First-principles data

At the rev-vdW-DF2 level, the reaction CHC* → CH* + C* on Ru(0001) precovered with 3.9 N per nm² (1.02 nm² cell) (remark: the layer rearranges into a higher form than its reference, and a lower one may exist; the search may have missed a lower arrangement of the layer) shows a transition-state C–C bond length for the bond being broken of 2.11 Å, a ν_imag of the transition state (magnitude, slab frozen) of 274 cm^-1, a net charge on the adsorbate at the saddle point (Bader partitioning) of -0.85 e and an E_ZPE(TS) − E_ZPE(IS) of -0.05 eV.